First-principles data

DFT-PBEsol predicts that Co<sub>4</sub>Al<sub>3</sub>Ga<sub>5</sub> (No. 215) has a ΔE<sub>f</sub> of -0.2 eV per atom.

PET-MAD-S 1.6 (machine-learned potential) gives RaAgSF (P4/nmm) a ΔE<sub>f</sub> of -2.2 eV per atom.

MACE-MPA-0 (machine-learned potential) predicts that Zr<sub>4</sub>Ta<sub>2</sub>Si<sub>5</sub> (No. 12) has a ΔE<sub>f</sub> of -0.4 eV per atom.

TM predicts that Ti<sub>7</sub>Cr<sub>6</sub> (No. 166) (remark: doubtful: it includes the strain energy of another functional's geometry) has a ΔE<sub>f</sub> of 0.0 eV per atom.

BEEF-vdW predicts that ZnCd<sub>3</sub>Hg<sub>2</sub>O<sub>6</sub> (No. 8) has a ΔE<sub>f</sub> of -0.8 eV per atom.

PBEsol+D3(BJ) predicts that Sb<sub>2</sub>SSeI<sub>2</sub> (No. 6) (remark: doubtful: it includes the strain energy of another functional's geometry) has a ΔE<sub>f</sub> of -0.5 eV per atom.

DFT-PBEsol gives Cs<sub>2</sub>AgCuBr<sub>6</sub> (No. 139) a ΔE<sub>f</sub> of -1.1 eV per atom.

DFT-HSE06 gives Rh<sub>3</sub>Cu (No. 139) (remark: doubtful: it includes the strain energy of another functional's geometry) a ΔE<sub>f</sub> of 0.1 eV per atom.

MACE-MPA-0 (machine-learned potential) predicts that YbScBi4O8I2 (I4/mmm) has a ΔE<sub>f</sub> of -1.9 eV per atom.

DFT-PBEsol predicts that PbZrSe<sub>3</sub> (No. 62) has a ΔE<sub>f</sub> of -1.0 eV per atom.

DFT-HSE06 gives Mg<sub>4</sub>Ti<sub>2</sub>SiGeN<sub>8</sub> (No. 6) a ΔE<sub>f</sub> of -1.2 eV per atom.

DFT (LDA) predicts that Ni<sub>2</sub>AuIn (No. 119) (remark: doubtful: it includes the strain energy of another functional's geometry) has a ΔE<sub>f</sub> of 0.0 eV per atom.